Calculated properties

The O atom (of those within 4 Å) whose 1s level changes most at an O vacancy (charge +2) in indium zinc oxide (amorphous, 5 In per 1 Zn) was studied in r2SCAN with half a core hole (remark: such values missed their lab check; a learned potential made the glass; some sites aren't minima in HSE06; some sites include a lasting rearrangement of the glass), where its shift of the centroid of the O K-edge absorption (relative to the same atom without the defect, mean over 34 sites) equals -0.13 eV, its shift of the centroid of the O K-edge absorption (relative to the same atom without the defect, lowest of 34 sites) equals -0.86 eV, its shift of the centroid of the O K-edge absorption (relative to the same atom without the defect, highest of 34 sites) equals 0.82 eV, its scatter (1σ) of the shift of the centroid of the O K-edge absorption (over 34 sites) equals 0.37 eV, its shift of the centroid of the O K-edge absorption (relative to the same atom without the defect, mean over the 4 sites where it's bonded to 2 In and 1 Zn) equals -0.12 eV and its shift of the centroid of the O K-edge absorption (relative to the same atom without the defect, mean over the 7 sites where it's bonded to 3 In) equals -0.02 eV.
Within RPBE, P substituting for Si at the coincidence NiSi2–TiN interface (Si-terminated NiSi2(111), N-terminated TiN(111)) (one solute atom per 0.88 nm², matched at 7:12 surface cells, rotated by 10.9°, TiN strained by -2.8% and -2.8%) (remark: not checked against measurements; an idealized interface, with no sites tried inside the TiN) is found to have a segregation energy from a substitutional site in bulk NiSi2 (negative if bound) (most stable site) of -0.63 eV.
Within r2SCAN+rVV10 on rescaled r2SCAN geometries, H at an interstitial site (H_i) in NbB2 (space group #191) (most stable site, H next to 1 B, H taken from H2 gas) (remark: not checked against measurements; the real crystal is probably full of vacancies, unlike this ideal one) is found to have a solution energy (without zero-point energy) of 2.33 eV and a solution energy (with zero-point energy from r2SCAN) of 2.43 eV.
Within HSE06 on r2SCAN geometries, an O atom (bonded to 4 In; 3.00 Å from the defect) at interstitial H (charge -1; as H on metal; nearest metals In at 1.8 Å, In at 3.1 Å, In at 3.4 Å, In at 3.5 Å and In at 3.5 Å) in a-In–Ga–Zn–O with cation ratio In:Ga:Zn = 4:1:1 (remark: such values missed their lab check; a learned potential made the glass; usually not the lowest form at this charge) is found to have a quadrupole coupling C_Q of ¹⁷O of 1.43 MHz.
Within optB88-vdW//rev-vdW-DF2, PtCl2(CO)2 adsorbed on Si-terminated PtSi(011) (axes b < a < c) precovered with 3.8 CH3 per nm² (1.58 nm² cell) (remark: the same calculation in rev-vdW-DF2 missed its lab check on clean surfaces; the layer rearranges into a higher form than its reference, and a lower one may exist; an adsorbed state may be short-lived; it may split as it lands; a pose with a barely broken bond is lower) is found to have a change in adsorption energy from the clean surface (positive if weaker) of 1.14 eV.
Ta(NMe2)5 adsorbed on Ge(100)-(2×1), with one H on each dimer atom (coverage 0.78 per nm², intact) was studied in r2SCAN+rVV10 (remark: not checked against measurements; at best metastable, as a reacted form is lower in r2SCAN+rVV10), where its adsorption energy (negative if bound) equals -0.84 eV.
Mg diffusion along the (11-21)[1-100] symmetric tilt grain boundary in hcp Ru was studied in RPBE (remark: the same calculation in r2SCAN missed its lab check), where its activation energy including any defect formation (along [1-100]) equals 3.01 eV, its activation energy including any defect formation (along [11-2-6]) equals 3.01 eV, its activation energy in the easiest direction minus the bulk's equals -1.53 eV and its activation energy in the easiest direction minus the bulk's, plus the segregation energy equals -2.08 eV.
Within PBEsol (partly with r2SCAN force constants) + T-matrix and Boltzmann transport, Ir on Ge's site in zinc-blende GeSi (space group F-43m) (ordered model, neutral, 1 unpaired electron) (remark: the same calculation in r2SCAN missed its lab check; leaves out scattering by the defect's spin or reorientation; from a small supercell, whose images affect the defect strongly; the real, disordered material conducts heat much less well) is found to have a lattice thermal conductivity at 300 K (1e17 defects/cm³) of 107 W/(m K), a lattice thermal conductivity at 300 K (1e18 defects/cm³) of 95.3 W/(m K), a lattice thermal conductivity at 300 K (1e19 defects/cm³) of 66.8 W/(m K) and a lattice thermal conductivity at 300 K (1e20 defects/cm³) of 31.1 W/(m K).
Ir on Zr's site in amorphous ZrB2 (mean over sites) was studied in DFT (r2SCAN) (remark: not checked against measurements; a learned potential made the glass; some hops don't start from their lowest state; some hops differ from the host atom's; sites were chosen for an easy hop of the host's atom), where its binding energy to a neighbouring Zr vacancy (positive if they attract) equals 0.09 eV and its activation energy of the vacancy hop relative to Zr's own (barrier difference less binding) equals 0.13 eV.
Within DFT (r2SCAN), an O atom (bonded to 2 Ga and 1 Zn; to 2 Ga and 2 Zn without the defect; 2.99 Å from the defect) at an O vacancy (charge 0; the missing O was bonded to 2 Ga and 1 Zn; nearest metals Ga at 1.4 Å, Ga at 1.6 Å, Zn at 2.4 Å, Ga at 3.1 Å and Ga at 3.3 Å) in gallium zinc oxide (amorphous, 2 Ga per 1 Zn) (remark: such values missed their lab check; a learned potential made the glass) is found to have a quadrupole coupling C_Q of ¹⁷O of 5.09 MHz and a field-gradient asymmetry η of 0.53.
A metal with a share of the trapped electrons at interstitial H (charge -1; with two electrons trapped on metals) in amorphous InGaZnO4 of low density (4.75 g/cm³) was studied in HSE06 on r2SCAN geometries (remark: such values missed their lab check; a learned potential made the glass; some sites may ionize in a larger cell; some sites aren't minima in HSE06; most sites include a lasting rearrangement of the glass; most sites are probably less stable than at charge +1), where its size of the quadrupole coupling C_Q of ⁷¹Ga (mean over 6 sites where that is Ga) equals 21.3 MHz, its size of the quadrupole coupling C_Q of ⁷¹Ga (lowest of 6 sites where that is Ga) equals 17.4 MHz, its size of the quadrupole coupling C_Q of ⁷¹Ga (highest of 6 sites where that is Ga) equals 25.8 MHz and its scatter (1σ) of the size of the quadrupole coupling C_Q of ⁷¹Ga (over 6 sites where that is Ga) equals 3.5 MHz.
An O atom (bonded to 2 In and 1 Zn at 1.98 to 2.12 Å) in a-In–Ga–Zn–O with cation ratio In:Ga:Zn = 2:1:3 (defect-free, quenched sample 3) was studied in DFT (r2SCAN) (remark: such values missed their lab check; a learned potential made the glass), where its quadrupole coupling C_Q of ¹⁷O equals 4.93 MHz and its field-gradient asymmetry η equals 0.45.
Within LAK on r2SCAN geometries, an O atom (bonded to 1 Ga and 3 Zn; 3.71 Å from the defect) at interstitial H (charge -1; as a hydroxyl; nearest metals Ga at 2.4 Å, Zn at 2.4 Å, Zn at 2.5 Å, Zn at 2.6 Å and Zn at 2.7 Å) in gallium zinc oxide (amorphous, 1 Ga per 2 Zn) (remark: such values missed their lab check; a learned potential made the glass; metals trap two of the electrons, and in HSE06 such forms are almost never as stable as charge +1) is found to have a quadrupole coupling C_Q of ¹⁷O of -1.65 MHz.
The recoil ejection of SiH from the surface of 4H-SiC(0001) with one H on each top Si atom (kick 50° from the outward normal at a random open azimuth to the group SiH as a whole, which has 3 Si-C bonds to the surface and whose Si lies 1.49 Å below the highest atom, 0.98 nm² cell at 0 K) was studied in DFT (r2SCAN) (remark: not checked against measurements), where its frozen-atom removal energy (to take neutral SiH far away with every atom frozen) equals 10.27 eV.
Within r2SCAN+rVV10, a free-standing (211) slab of antipolar orthorhombic (Pbca) Hf0.5Zr0.5O2 with 5 cation layers (indexed on a 10.0 × 5.2 × 5.1 Å cell, Hf and Zr in alternate planes, with 4 × (O replaced by NH) on each face per 90 Å² cell) (remark: not checked against measurements; sensitive to the arrangement of H) is found to have a mean bond length of N bound to 4 cations (at the face with the lower vacuum level) of 2.12 Å, a mean Bader charge of N bound to 4 cations (at the face with the lower vacuum level) of -1.68 e, a mean bond length of NH bound to 3 cations (at the face with the lower vacuum level) of 2.27 Å, a mean Bader charge of NH bound to 3 cations (at the face with the lower vacuum level) of -1.22 e, a mean bond length of NH2 bound to 2 cations (at the face with the lower vacuum level) of 2.32 Å and a mean Bader charge of NH2 bound to 2 cations (at the face with the lower vacuum level) of -0.64 e.
Within ωB97M-V on a saddle from the learned potential OrbMol-v2, the gas-phase abstraction ScBr3 + SiCl3 → ScBr2 + SiBrCl3 (remark: not checked against measurements; DFT didn't confirm this saddle) is found to have a transition-state electronic energy relative to the separated reactants (doublet path) of -45.6 kJ/mol.